Y3N2 in R-3m by LDA => volume 17.6 Å³ per atom
U2CoS5 in C2/c, +1.5% biaxial strain in the (001) plane by r2SCAN => magnetic moment per atom 0.62 μ_B/atom
ReVS2Se2 in P-6m2 by rVV10 => density ρ 6.812 g/cc, average nearest-neighbor distance ⟨dNN⟩ 2.471 Å, length of lattice vector a 3.263 Å, cell length c 12.14 Å, average nearest-neighbor distance at the 6-coordinate Re site 2.557 Å
Mg2Zn3S2Se3 in Imm2, +2% biaxial strain in the (010) plane, other dimensions held by DD-r²SCANH+SOC => calculated lowest direct bandgap 3.335 eV
MgZn2SSe2 in Cmc21 by r²SCANh => calculated lowest direct bandgap 3.312 eV
CdSO4 (anhydrous cadmium sulfate) in C2/c by PBEsol => median energy of optical transitions 10.43 eV
Si2C3 in C2/m, +2% uniaxial strain along [100] by GLLB-SC => hole conductivity effective mass (directional harmonic mean) 0.453 m_e
Cr2Ta2C3 in C2/m by PBEsol => ΔHf -0.48 eV per atom
ZrTaRu2 in P4/mmm, +1.2% uniaxial strain along [100] by r²SCAN+D3(BJ)-ATM => volume 16.5 Å³ per atom
NaSnF2Br in P21/m by LDA => electron effective mass m* 0.69 m_e
TaAs2 in C2/m, +3% uniaxial strain along [010], other dimensions held by HSE06 => calculated energy gap 0.00 eV
Cs3NaTe4 in Immm, -1.6% uniaxial strain along [001] by HSE06 => calculated energy gap 1.07 eV